Computed values

r2SCAN meta-GGA gives an O atom (bonded to 2 Ga and 1 Zn; 3.33 Å from the defect) at an O vacancy holding one H (charge +1; as H on metal; the missing O was bonded to 2 In and 1 Ga; nearest metals Ga at 1.8 Å, In at 2.1 Å, In at 2.2 Å, Ga at 3.1 Å and Ga at 3.2 Å) in amorphous InGaZnO_x (In/Ga/Zn molar ratio 1/3/2) (remark: not checked against measurements; a learned potential made the glass; without the cell's charged background, about 0.2 eV higher per unit of positive charge; with the core hole its sign may differ) an initial-state O 1s binding-energy shift (relative to its element's mean in the defect-free film) of -0.42 eV and an initial-state O 1s binding-energy shift (relative to the same atom without the defect) of 0.14 eV.
r2SCAN meta-GGA predicts that an O atom (bonded to 1 Ga and 2 Zn; 3.83 Å from the defect) at an O vacancy holding one H (charge +1; as H on metal; the missing O was bonded to 2 In, 1 Ga and 1 Zn; nearest metals Ga at 1.8 Å, Zn at 2.0 Å, In at 2.5 Å, In at 3.1 Å and In at 3.7 Å) in amorphous InGaZnO4 with a low mass density of 5.24 g cm⁻³ (remark: not checked against measurements; a learned potential made the glass; without the cell's charged background, about 0.2 eV higher per unit of positive charge; with the core hole its sign may differ) has an initial-state O 1s binding-energy shift (relative to its element's mean in the defect-free film) of 0.19 eV and an initial-state O 1s binding-energy shift (relative to the same atom without the defect) of 0.21 eV.
r2SCAN meta-GGA gives an O atom (neighbours Ga at 1.91 Å (which has 4 O), In at 2.16 Å (5 O), In at 2.18 Å (6 O), In at 2.33 Å (6 O); 2.5 Å from the defect) at an O vacancy (charge 0; the missing O was bonded to 3 In and 1 Ga; nearest metals In at 2.1 Å, In at 2.1 Å, Ga at 2.2 Å, In at 2.4 Å and In at 2.6 Å) in amorphous InGaZnO_x (In/Ga/Zn molar ratio 3/1/1) (remark: not checked against measurements; a learned potential made the glass; it may ionize in a larger cell; with the core hole its sign may differ) an initial-state O 1s binding-energy shift (relative to its element's mean in the defect-free film) of 0.62 eV and an initial-state O 1s binding-energy shift (relative to the same atom without the defect) of 0.59 eV.
r2SCAN meta-GGA gives an O atom (bonded to 1 In, 1 Ga and 2 Zn; 3.27 Å from the defect) at interstitial H (charge -1; as H on metal; nearest metals Ga at 1.7 Å, In at 1.9 Å, Zn at 2.7 Å, In at 3.1 Å and Zn at 3.2 Å) in amorphous InGaZnO_x (In/Ga/Zn molar ratio 1/1/2) (remark: not checked against measurements; a learned potential made the glass; usually not the lowest form at this charge; without the cell's charged background, about 0.2 eV higher per unit of positive charge; with the core hole its sign may differ) an initial-state O 1s binding-energy shift (relative to its element's mean in the defect-free film) of 0.29 eV and an initial-state O 1s binding-energy shift (relative to the same atom without the defect) of 0.37 eV.
r2SCAN meta-GGA predicts that an O atom (bonded to 3 Ga; 2.86 Å from the defect) at an O vacancy holding one H (charge +1; as H on metal; the missing O was bonded to 3 Ga; nearest metals Ga at 1.8 Å, Ga at 1.8 Å, Ga at 2.2 Å, Ga at 3.5 Å and Ga at 3.9 Å) in amorphous InGaO_x (In/Ga = 1/5) (remark: not checked against measurements; a learned potential made the glass; without the cell's charged background, about 0.2 eV higher per unit of positive charge; with the core hole its sign may differ) has an initial-state O 1s binding-energy shift (relative to its element's mean in the defect-free film) of -0.14 eV and an initial-state O 1s binding-energy shift (relative to the same atom without the defect) of 0.17 eV.
r2SCAN meta-GGA predicts that an O atom (neighbours Ga at 1.92 Å (which has 5 O), In at 2.09 Å (5 O), In at 2.16 Å (6 O), In at 2.47 Å (5 O); 3.69 Å from the defect) at an O vacancy (charge +2; the missing O was bonded to 2 In and 2 Ga; nearest metals In at 2.2 Å, Ga at 2.2 Å, Ga at 2.3 Å, In at 2.4 Å and In at 3.0 Å) in amorphous InGaZnO_x (In/Ga/Zn molar ratio 3/2/1) (remark: not checked against measurements; a learned potential made the glass; includes a lasting rearrangement of the glass; without the cell's charged background, about 0.2 eV higher per unit of positive charge; with the core hole its sign may differ) has an initial-state O 1s binding-energy shift (relative to its element's mean in the defect-free film) of -0.43 eV and an initial-state O 1s binding-energy shift (relative to the same atom without the defect) of -0.73 eV.
r2SCAN meta-GGA gives an O atom (bonded to 2 In and 1 Ga; 3.93 Å from the defect) at interstitial H (charge -1; as a hydroxyl; nearest metals In at 2.5 Å, Zn at 2.7 Å, In at 2.8 Å, In at 2.8 Å and In at 3.1 Å) in amorphous InGaZnO_x (In/Ga/Zn molar ratio 2/1/3) (remark: not checked against measurements; a learned potential made the glass; it may ionize in a larger cell; metals trap two of the electrons, and in HSE06 such forms are almost never as stable as charge +1; includes a lasting rearrangement of the glass; without the cell's charged background, about 0.2 eV higher per unit of positive charge; with the core hole its sign may differ) an initial-state O 1s binding-energy shift (relative to its element's mean in the defect-free film) of -0.03 eV and an initial-state O 1s binding-energy shift (relative to the same atom without the defect) of 0.25 eV.
r2SCAN meta-GGA gives an O atom (neighbours In at 2.11 Å (which has 5 O), In at 2.16 Å (5 O), In at 2.25 Å (5 O), In at 2.37 Å (5 O); 2.83 Å from the defect) at an O vacancy holding one H (charge +1; as H on metal; the missing O was bonded to 4 In; nearest metals In at 2.1 Å, In at 2.2 Å, In at 2.3 Å, In at 3.0 Å and Ga at 3.3 Å) in amorphous In-Ga oxide (In:Ga = 3:1) (remark: not checked against measurements; a learned potential made the glass; without the cell's charged background, about 0.2 eV higher per unit of positive charge; with the core hole its sign may differ) an initial-state O 1s binding-energy shift (relative to its element's mean in the defect-free film) of 0.22 eV and an initial-state O 1s binding-energy shift (relative to the same atom without the defect) of 0.37 eV.
r2SCAN meta-GGA predicts that an O atom (bonded to 1 In and 2 Ga; 2.85 Å from the defect) at an O vacancy (charge 0; the missing O was bonded to 1 In, 1 Ga and 1 Zn; nearest metals Ga at 1.4 Å, In at 1.8 Å, Zn at 2.0 Å, In at 3.6 Å and In at 3.8 Å) in amorphous InGaZnO_x (In/Ga/Zn molar ratio 2/1/1) (remark: not checked against measurements; a learned potential made the glass; with the core hole its sign may differ) has an initial-state O 1s binding-energy shift (relative to its element's mean in the defect-free film) of 0.15 eV and an initial-state O 1s binding-energy shift (relative to the same atom without the defect) of -0.15 eV.
r2SCAN meta-GGA gives an O atom (bonded to 4 In; 2.81 Å from the defect) at an O vacancy holding one H (charge -1; as H on metal; the missing O was bonded to 2 In and 2 Zn; nearest metals Zn at 1.8 Å, In at 2.0 Å, Zn at 2.3 Å, In at 2.7 Å and In at 3.7 Å) in amorphous InGaZnO_x (In/Ga/Zn molar ratio 5/1/6) (remark: not checked against measurements; a learned potential made the glass; it may ionize in a larger cell; metals trap two of the electrons, and in HSE06 such forms are almost never as stable as charge +1; without the cell's charged background, about 0.2 eV higher per unit of positive charge; with the core hole its sign may differ) an initial-state O 1s binding-energy shift (relative to its element's mean in the defect-free film) of -0.23 eV and an initial-state O 1s binding-energy shift (relative to the same atom without the defect) of -0.20 eV.
r2SCAN meta-GGA gives an O atom (bonded to 4 Zn; to 1 In and 3 Zn without the defect; 2.19 Å from the defect) at interstitial H (charge -1; as a hydroxyl; nearest metals In at 2.6 Å, Zn at 2.6 Å, In at 2.6 Å, Zn at 2.7 Å and In at 2.9 Å) in amorphous InZnO_x (In/Zn = 1/1) (remark: not checked against measurements; a learned potential made the glass; it may ionize in a larger cell; metals trap two of the electrons, and in HSE06 such forms are almost never as stable as charge +1; without the cell's charged background, about 0.2 eV higher per unit of positive charge; with the core hole its sign may differ) an initial-state O 1s binding-energy shift (relative to its element's mean in the defect-free film) of 0.12 eV and an initial-state O 1s binding-energy shift (relative to the same atom without the defect) of 0.08 eV.